First-principles data

Calculations on PbHg2Se2Te in P3m1 with DFT (LDA) yield a density of states within about 0.2 eV of the Fermi level of 0.234 states/eV per atom.